Relaxed structures from a DFT study of a Si vacancy near the interface of SiO2 on Si0.75Ge0.25(110) strained to Si

They can include metastable forms and reference structures, such as a clean host or a free molecule. Learned potentials proposed many of the starting structures, and made any amorphous part.

A periodic cell (Ge48H12O146Si255, charge -3, net moment 1 μB), relaxed in HSE06:
461
Lattice="10.8886 11.5491 0 -10.8886 11.5491 0 -0.1192 0.8476 31.2664" pbc="T T T"
Si 1.508 4.1 0.567
Si 1.507 15.651 0.568
Si -2.922 17.637 0.649
Si 2.861 6.045 0.698
Si -2.923 6.09 0.653
Si 1.463 7.908 0.684
Si -8.16 9.888 0.745
Si 2.728 9.887 0.75
Si -9.392 11.877 0.658
Si 1.497 11.876 0.664
Si -2.95 13.725 0.667
Si 7.936 13.724 0.67
Si 2.862 17.595 0.698
Si 1.464 19.458 0.681
Si -2.827 9.95 0.827
Si 8.061 9.946 0.824
Si -7.987 13.759 0.804
Si 2.9 13.76 0.807
Si -4.182 8.044 0.864
Si 6.705 8.041 0.862
Si -4.262 11.784 0.879
Si 6.626 11.781 0.882
Si -4.204 15.695 0.86
Si 6.685 15.696 0.867
Si -0.001 0.31 2.53
Si -1.393 2.212 2.486
Si 0.017 4.131 2.475
Si -1.397 6.032 2.485
Si -0.001 11.862 2.537
Si -1.394 13.762 2.486
Si 0.015 15.682 2.475
Si -1.402 17.582 2.485
Ge 0.011 7.962 2.597
Si -1.355 9.935 2.638
Ge 0.011 19.507 2.593
Si -1.356 21.482 2.634
Si 4.023 6.051 2.732
Si -6.899 9.915 2.727
Si 3.988 9.911 2.733
Si 4.024 17.604 2.733
Ge -5.496 8.002 2.817
Ge 5.392 7.999 2.817
Si -5.54 11.806 2.81
Si 5.344 11.805 2.809
Si -6.84 13.738 2.813
Si 4.046 13.738 2.816
Ge -5.482 15.682 2.836
Ge 5.403 15.683 2.84
Si 1.284 4.169 4.506
Si -2.688 6.054 4.516
Si -2.725 13.754 4.493
Si 8.158 13.751 4.49
Si 1.276 15.72 4.512
Si -2.689 17.6 4.519
Si 2.666 6.056 4.625
Si 1.297 7.95 4.638
Ge -2.7 9.915 4.629
Ge 8.18 9.908 4.62
Si -9.655 11.827 4.562
Si 1.231 11.825 4.573
Si 6.782 11.846 4.64
Si -4.102 11.851 4.642
Si 2.663 17.603 4.622
Si 1.295 19.5 4.635
Si 6.817 7.949 4.7
Si -4.063 7.954 4.695
Ge -8.245 9.91 4.666
Ge 2.643 9.911 4.672
Ge -8.276 13.756 4.671
Ge 2.605 13.758 4.669
Si -4.033 15.687 4.686
Si 6.858 15.688 4.687
Si -0.041 0.243 6.527
Ge -1.419 2.175 6.499
Ge -0.016 4.161 6.516
Si 4.078 6.047 6.525
Si -1.389 6.098 6.483
Si -0.041 11.804 6.54
Ge -1.435 13.721 6.518
Ge -0.03 15.705 6.518
Si -1.408 17.641 6.497
Si 4.075 17.6 6.525
Si -5.458 7.98 6.591
Si -0.015 7.983 6.584
Si 5.428 7.979 6.604
Si -6.799 9.915 6.586
Si -1.37 9.893 6.611
Si 4.073 9.908 6.603
Si -5.422 11.822 6.588
Si 5.455 11.812 6.582
Ge -6.809 13.773 6.615
Ge 4.07 13.762 6.617
Si -5.411 15.71 6.582
Si 5.464 15.702 6.576
Si -0.034 19.527 6.568
Si -1.381 21.44 6.598
Ge -2.766 6.075 8.439
Si 1.352 4.12 8.494
Ge 2.774 6.039 8.538
Si -4.139 8.023 8.541
Si 1.363 7.986 8.508
Si -8.152 9.879 8.513
Si -2.747 9.92 8.521
Si 2.719 9.894 8.541
Si 8.14 9.892 8.513
Ge -9.537 11.83 8.48
Si -4.097 11.842 8.523
Ge 1.3 11.841 8.533
Si 6.793 11.815 8.506
Si 8.123 13.743 8.483
Si -2.774 13.778 8.506
Si -4.167 15.654 8.546
Si 1.312 15.659 8.515
Si 6.775 15.659 8.507
Ge -2.767 17.59 8.466
Ge 2.701 17.603 8.49
Si 1.333 19.558 8.489
Si 6.751 7.993 8.552
Si -8.178 13.78 8.56
Si 2.684 13.778 8.551
Si -1.389 2.2 10.398
Si 0.001 4.098 10.42
Ge -1.331 6.082 10.409
Si 0.025 8.049 10.448
Si -1.378 9.939 10.439
Si -10.921 11.826 10.444
Si -0.071 15.648 10.419
Si 4.074 17.641 10.441
Si 0.003 19.564 10.431
Si -1.369 21.457 10.422
Si 4.214 5.954 10.464
Si 5.447 7.943 10.518
Si -5.466 7.995 10.488
Si 4.047 9.829 10.488
Si -6.851 9.873 10.475
Ge -5.5 11.833 10.472
Ge 5.398 11.801 10.456
Si -0.141 11.929 10.484
Si 4.005 13.744 10.477
Si -6.832 13.813 10.458
Si -1.588 13.846 10.547
Ge 5.407 15.673 10.466
Ge -1.393 17.635 10.488
Ge -5.198 15.568 10.725
Si 1.356 4.101 12.346
Ge 2.752 6.043 12.345
Si 8.131 13.745 12.316
Si 1.281 15.652 12.35
Ge -2.761 6.093 12.382
Si 6.828 7.869 12.433
Si 1.35 7.997 12.4
Si -4.137 8.057 12.434
Si -8.185 9.899 12.417
Si 2.691 9.915 12.413
Ge 8.149 9.853 12.382
Ge -2.764 10.018 12.389
Si -9.522 11.822 12.352
Si 1.308 11.82 12.352
Si 6.792 11.82 12.398
Si -4.101 12.033 12.406
Si -8.167 13.737 12.388
Si 2.654 13.744 12.391
Si -3.26 14.314 12.367
Si 6.791 15.659 12.407
Ge -2.934 17.24 12.384
Ge 2.653 17.61 12.351
Si 1.298 19.579 12.402
Ge -1.534 13.852 14.111
Si -5.167 15.467 14.073
Ge -1.349 2.224 14.234
Si -1.404 17.623 14.215
Si 0.027 4.165 14.278
Ge 4.267 5.911 14.266
Si -1.343 6.078 14.291
Si -0.017 7.999 14.326
Si 5.446 7.987 14.347
Si -5.479 11.827 14.301
Si 5.417 11.809 14.305
Ge -0.066 11.876 14.311
Si 4.054 13.709 14.283
Si -6.776 13.761 14.296
Si 5.418 15.616 14.31
Si -0.041 15.712 14.29
Ge 4.099 17.615 14.318
Si -0.048 19.51 14.341
Ge 0.022 23.327 14.331
Si -5.468 8.038 14.384
Si -6.853 9.924 14.382
Si -1.397 9.893 14.351
Si 4.047 9.886 14.363
Si -1.396 21.411 14.359
Si 1.489 4.106 16.129
Si 1.447 15.647 16.12
Si 2.814 6.009 16.185
Ge -2.806 6.063 16.176
Si -2.806 9.918 16.24
Si 8.075 9.893 16.24
Si -4.122 11.841 16.225
Si 6.762 11.816 16.231
Si -8.09 13.721 16.224
Si 2.772 13.721 16.236
Ge 8.204 13.738 16.245
Si -4.173 15.618 16.2
Si 6.751 15.639 16.23
Ge -2.809 17.576 16.153
Ge 1.349 7.945 16.314
Si 2.699 9.935 16.332
Si -9.521 11.858 16.314
Si 1.332 11.864 16.283
Ge -2.668 13.761 16.251
Si 2.722 17.581 16.254
Ge 1.303 19.524 16.339
Si -4.192 8.027 16.374
Si 6.694 7.997 16.359
Si -8.181 9.924 16.36
Si 0.205 4.201 18.032
Si -1.357 5.941 18.026
Si 0.195 15.746 18.043
Si -1.378 17.478 18.017
Si -1.206 2.33 18.143
Si -1.464 9.978 18.14
Si -1.479 21.523 18.146
Si 4.053 5.966 18.166
Si -0.205 7.976 18.202
Si -5.424 11.797 18.179
Si -0.02 11.823 18.227
Si 5.45 11.788 18.18
Si -6.759 13.732 18.176
Si 4.125 13.728 18.173
Si -1.209 13.876 18.153
Si -5.418 15.648 18.184
Si 5.459 15.652 18.192
Si 4.046 17.529 18.179
Si -0.236 19.517 18.222
Si -0.027 23.362 18.226
Si -5.607 7.949 18.345
Si 5.283 7.938 18.33
Si 3.991 9.971 18.338
Si -6.887 9.986 18.355
O -2.261 5.503 19.345
O -2.265 17.04 19.349
H -7.669 13.714 19.361
H 3.218 13.728 19.36
O -2.214 14.291 19.401
O 8.669 14.305 19.379
O 1.034 4.337 19.473
O 3.117 5.954 19.527
O -2.337 10.12 19.547
O 8.536 10.125 19.549
O -4.457 11.718 19.522
O 6.416 11.719 19.521
O 1.048 15.897 19.471
O -10.039 11.597 19.61
O 0.863 11.592 19.605
O -4.482 15.633 19.558
O 6.411 15.647 19.55
O 3.145 17.496 19.559
O -7.761 10.289 19.743
O 3.132 10.279 19.735
O -4.803 7.682 19.79
O 6.08 7.693 19.784
Si -2.904 4.126 19.901
Si -2.909 15.664 19.904
Si 1.917 5.336 20.391
Si -3.451 10.862 20.436
Si 7.422 10.864 20.439
Si 1.921 16.889 20.403
Si 0.294 7.925 20.479
Si 1.776 10.651 20.547
Si 0.287 19.478 20.491
Si -9.12 10.658 20.551
O 1.038 6.56 20.973
O 1.081 9.258 20.971
O 1.046 18.118 20.977
O 1.076 20.813 20.973
H -1.02 7.948 21.151
H -1.017 19.498 21.182
Si -4.769 8.2 21.308
Si 6.111 8.2 21.304
O -4.21 9.713 21.293
O 6.665 9.717 21.299
O -2.633 4.13 21.474
O -2.809 11.895 21.506
O 8.065 11.903 21.503
O -2.641 15.677 21.48
O 2.494 4.521 21.658
O 2.482 16.068 21.672
O -8.943 11.463 21.94
O 1.954 11.457 21.937
O -6.242 8.239 22.003
O 4.64 8.233 22
O -3.902 7.224 22.295
O -3.906 18.774 22.291
O -7.823 13.658 22.578
O 3.066 13.654 22.581
O -5.95 15.517 22.566
O 4.934 15.517 22.569
Si -7.548 15.242 22.718
Si 3.336 15.238 22.725
Si -2.179 4.597 22.923
Si -2.181 16.143 22.925
O -1.712 6.153 23.01
Si -3.197 12.377 22.993
Si 7.688 12.378 22.995
O -4.293 13.553 23.011
O 6.595 13.557 23.018
O -1.716 17.701 23.011
Si -8.826 12.527 23.141
Si 2.062 12.521 23.139
O -0.946 3.71 23.446
O -0.943 15.26 23.445
Si -2.787 7.272 23.483
Si -2.792 18.821 23.479
O 0.687 1.681 23.637
Si -6.426 8.348 23.603
Si 4.457 8.347 23.6
O 0.685 13.225 23.63
Si -4.816 14.959 23.589
Si 6.071 14.964 23.591
O -2.46 8.862 23.663
O -2.465 20.411 23.66
O -3.537 4.38 23.803
O -3.875 11.156 23.773
O 7.013 11.157 23.775
O -1.875 12.82 23.782
O 9.017 12.817 23.776
O -3.535 15.922 23.811
O -7.654 9.305 23.979
O 3.228 9.301 23.977
Si -0.697 2.287 24.174
O 4.104 6.882 24.213
Si -0.696 13.836 24.173
O 4.105 18.432 24.214
O 2.929 4.061 24.253
O -5.051 8.912 24.26
O 5.832 8.914 24.255
O 2.928 15.604 24.261
Si -3.648 9.711 24.405
Si 7.236 9.709 24.403
O -8.217 11.79 24.455
O 2.667 11.785 24.455
H 0.432 20.723 24.737
H 0.421 9.173 24.768
O 0.806 10.045 24.846
O 0.812 21.594 24.848
O -3.05 6.85 25.049
Si -8.483 10.277 24.968
Si 2.401 10.273 24.968
O -5.558 14.822 25.033
O 5.334 14.83 25.038
O -3.055 18.401 25.047
Si -7.003 15.354 25.541
Si 3.887 15.355 25.548
Si 3.602 6.707 25.745
Si 3.599 18.258 25.744
O -0.786 2.541 25.782
O -0.778 14.093 25.781
O 2.001 6.967 25.865
O 1.997 18.517 25.859
O -3.276 9.939 25.96
O 7.608 9.935 25.958
O -0.598 7.152 26.144
O -0.601 18.701 26.142
O -1.826 4.887 26.347
O 3.997 5.239 26.292
Si -2.08 6.481 26.294
O -1.827 16.437 26.344
O 3.994 16.791 26.295
Si -2.084 18.03 26.29
O -7.988 10.044 26.499
O 2.896 10.037 26.499
H -4.223 12.261 26.474
H 6.669 12.26 26.472
O -7.638 14.247 26.512
O 3.258 14.246 26.52
O -6.526 7.845 26.586
O 4.367 7.843 26.585
Si 0.806 7.05 26.949
Si 0.804 18.6 26.944
Si -1.424 3.447 26.962
Si -4.1 10.898 26.988
Si 6.787 10.896 26.986
Si -1.422 14.998 26.959
O -5.548 10.257 27.197
O 5.335 10.261 27.194
Si -6.8 9.276 27.286
Si 4.088 9.274 27.285
O -2.758 7.045 27.644
O -2.761 18.594 27.64
O -2.744 14.36 27.654
O 8.142 14.361 27.658
O -9.494 12.869 27.822
O 1.395 12.87 27.826
O 0.887 5.786 27.92
O 1.006 8.327 27.9
O 0.889 17.338 27.918
O 1.006 19.878 27.894
Si -8.223 13.85 27.952
Si 2.666 13.851 27.957
O -0.39 3.605 28.199
O -0.39 15.158 28.197
O -3.377 10.908 28.429
O 7.51 10.904 28.426
O -0.996 12.046 28.585
O 9.891 12.044 28.581
O 2.19 3.653 28.707
O -1.19 9.452 28.742
O 2.19 15.204 28.709
O -1.191 20.999 28.742
Si 0.806 4.476 28.835
O -7.019 8.892 28.845
O 3.869 8.889 28.843
O -7.117 13.071 28.838
O 3.769 13.071 28.845
Si 0.806 16.029 28.834
O -3.495 4.968 28.939
O -3.492 16.516 28.935
Si -3.462 6.564 29.012
Si -10.326 12.135 28.992
Si 0.564 12.136 28.997
Si -3.419 14.921 29.02
Si 7.468 14.922 29.024
Si -3.463 18.112 29.009
O -4.971 7.15 29.093
Si 0.371 9.2 29.083
O 1.133 10.627 29.145
Si -1.942 10.836 29.115
Si 8.946 10.835 29.112
O -4.942 14.416 29.106
O 5.945 14.417 29.11
O -4.973 18.695 29.092
Si 0.372 20.749 29.08
O 1.132 22.176 29.142
Si -6.121 7.998 29.863
Si 4.767 7.995 29.862
Si -6.079 13.641 29.938
Si 4.809 13.641 29.943
O -2.579 6.998 30.308
O -2.57 14.485 30.337
O 8.317 14.487 30.341
O -2.579 18.548 30.304
O 0.566 4.856 30.384
O -10.203 12.883 30.42
O 0.688 12.882 30.425
O 0.567 16.41 30.383
O 0.498 8.531 30.541
O 0.502 20.078 30.536
O 3.773 7 30.664
O -2.054 10.925 30.713
O 8.833 10.927 30.71
O 3.776 18.55 30.665
O -5.368 12.483 30.805
O 5.52 12.482 30.808
O -5.367 9.005 30.87
O 5.52 9.002 30.868
H -7.337 10.759 30.869
H 3.553 10.757 30.875
O -6.906 14.614 30.925
O 3.984 14.615 30.93
H -5.288 16.579 31
H 5.596 16.581 31.012
